When a vacant In site close to the coherent, pseudomorphic In0.5Ga0.5As/InP(001) interface (5.1 Å into the In0.5Ga0.5As from interface 1, at a site bonded to 4 As, Fermi level at the VBM of In0.5Ga0.5As, against tetragonal In) is calculated with HISS (remark: one site in one model; the defect moves or rebonds away from this site; a hybrid's energy for a metal is a doubtful reference; not checked against measurements), the formation energy, charge state +3 is 2.86 eV, the formation energy, charge state +2 is 3.31 eV and the formation energy, charge state 0 is 4.39 eV.
We ran optB86b-vdW on r²SCAN geometries on Os migration by the vacancy mechanism in IrSi (Pnma) (on Ir's site, paired with a vacancy of Ir, axes b < a < c, rich limits set by the pure elements or spontaneous vacancies, ignoring other compounds) (remark: the same calculation in r2SCAN missed its lab check; an upper bound; diffusion in real samples may be far faster) and found that its diffusion activation energy at the equilibrium vacancy concentration under Ir-rich conditions is 4.41 eV and its diffusion activation energy at the equilibrium vacancy concentration under Si-rich conditions is 3.11 eV.
When sodium in an interstitial position complexed with oxygen-site carbon (Na_i–C_O) in alpha-quartz SiO2 (P3_221) (charge 0, spin 1/2, about C1 symmetry, nucleus: Na with 4 O at 2.07 to 2.34 Å, part of the defect, 4.84 Å from the atom with the most spin) is calculated with HSE06, the ²³Na NQCC is -7.16 MHz, the EFG asymmetry (Vxx − Vyy)/Vzz is 0.71 and the Voronoi atomic spin population ρ is 0.000 electrons.
We ran LAK with a full core hole on r²SCAN geometries on an O atom (neighbours Ga at 1.80 Å (which has 4 O), Ga at 1.81 Å (4 O), Ga at 2.03 Å (6 O)) in amorphous In-Ga-Zn oxide (In:Ga:Zn = 1:4:1) (defect-free, quenched sample 6, 1 eV broadening, energy scale calibrated to ZnO's measured peak) (remark: not checked against measurements; a learned potential made the glass) and found that its O K-edge absorption cross section at the 1st of 3 peaks is 1.38 Mb, its O K-edge XAS peak cross-section (peak 2 of 3) is 0.78 Mb and its O K-edge XANES intensity at the top of peak 3 of 3 (as a cross section) is 0.37 Mb.